Simulation summary

Compound  Space group  System  Theory  Remark  Result
SnGeO4  I41md  (110) surface, 7.0 Å film  HSE06@PBE  -  EA 6.14 eV
monoclinic In5PAs4  Cm  neutral P-on-In antisite (P_In) (site 3 of 5), 30-atom cell  GGA-PBEsol  doubtful  M_tot per cell 0.221 μ_B; largest single-site spin moment (m_max) 0.021 μ_B
tetragonal LuNbO4 (lutetium niobium oxide)  I41/amd  -  HSE06@PBE  -  calculated minimum vertical band gap 6.061 eV
L10 NiFe  P4/mmm  (110) surface plane, 7.0 Å film  GGA-PBEsol  -  electronic density of states near the Fermi level (within about 0.2 eV) 1.064 states/eV per atom; spin polarization around the Fermi energy -66.59 %; largest single-site spin moment (m_max) 2.914 μ_B
monoclinic Pd2Se3S  P21  Te replacing S (Te_S), 1 in 4  rev-vdW-DF2  -  cell length a 5.955 Å; unit cell dimension b 5.873 Å; unit cell dimension c 7.160 Å; mean distance between the dopant and its 3 nearest neighbours 2.603 Å; ΔV_atom/V_atom 1.816 %
monoclinic NaOH  P21/m  (010) surface plane, 11.8 Å film  r2SCAN meta-GGA  -  valence band maximum below the vacuum level 4.36 eV
NaBi  P4/mmm  (110) surface, 12.0 Å film  AM05  doubtful  electronic density of states near the Fermi level (within about 0.2 eV) 0.575 states/eV per atom
tetragonal RuRhAl2 intermetallic  P4/mmm  (110) surface plane, 10.5 Å film  PW91  doubtful: it includes the strain energy of another functional's geometry  surface energy γ 2.10 J m-2
LuTlPI  -  sheet  GGA-PBEsol  doubtful  valence band maximum below the vacuum level 5.28 eV
monoclinic Bi4Se2S3Te  Cm  -  PET-OMat-S+D3(BJ) (machine-learned potential)  -  bulk elastic modulus 28 GPa
Nb2Se3Te  P3m1  neutral Te-on-Se antisite (site 2 of 3), under +1% of biaxial strain in the (0001) plane, 24-atom cell, from the pure elements  r2SCAN+rVV10  doubtful: it includes the strain energy of another functional's geometry  defect formation energy 0.73 eV
SnGeSi2O8  Imm2  -  TPSS  -  effective mass of electrons 0.31 mₑ
monoclinic MoWS2Te2  Cm  nanosheet, 1 layer  GGA-PBEsol  -  calculated band-gap energy 1.17 eV
rhombohedral HfTi4N5 (hafnium titanium nitride)  R-3m  neutral Ti-on-Hf antisite (Ti_Hf), 40-atom cell  r2SCAN meta-GGA  -  electronic density of states near the Fermi level (within about 0.4 eV) 0.402 states/eV per atom
V2AsP  Amm2  -  PET-OMat-S (machine-learned potential)  -  ΔE_f -0.63 eV per atom
orthorhombic HfZr3O8 (hafnium zirconium oxide)  Pmm2  neutral vacancy on the O sublattice (V_O) (site 5 of 6), 24-atom cell  GGA-PBEsol  -  calculated widest band gap in the vicinity of the Fermi level 2.601 eV; calculated energy of the lowest unoccupied state relative to the highest occupied state 0.934 eV
tetragonal TaVSe8 (tantalum vanadium selenide)  P422  -  GGA-PBEsol  -  electronic density of states near the Fermi level (within about 0.4 eV) 0.305 states/eV per atom; spin polarization around the Fermi energy 5.13 %; largest single-site spin moment (m_max) 0.344 μ_B
BiSbTe3  C2/m  sheet, 2 layers  PBE+D3(BJ)  -  EA 4.35 eV
Na3LiS4  P-6m2  (11-20) surface, 8.6 Å film  GGA-PBEsol  -  mean nearest-neighbour (NN) spacing 2.410 Å; vertical distance between the film's topmost and bottommost nuclei 6.857 Å; min. internuclear distance 2.147 Å
2H-AlN  -  neutral vacancy on the N sublattice (V_N), under +1% of biaxial strain in the (0001) plane, 36-atom cell, Al-rich  r2SCAN+D3(BJ)  doubtful: it includes the strain energy of another functional's geometry  defect formation energy 3.52 eV
monoclinic In2AlGa3N6 (indium aluminum gallium nitride)  Cm  -  SCAN  -  V/N 12.5 Å^3/atom
MoSiC2  R3m  (11-20) surface, 7.8 Å film  GGA-PBEsol  -  WF 4.53 eV
ZrHf2S3Se3  -  neutral Zr-on-Hf antisite (Zr_Hf) (next to 2 S and 4 Se) in a sheet, 27-atom cell  GGA-PBEsol  -  valence band maximum below the vacuum level 5.81 eV
cubic SnBaO3  -  Sb replacing Sn (Sb_Sn), 1 in 8  GGA-PBE  -  cell length a 4.195 Å; mean distance between the dopant and its 6 nearest neighbours 2.045 Å; ΔV_atom/V_atom 1.145 %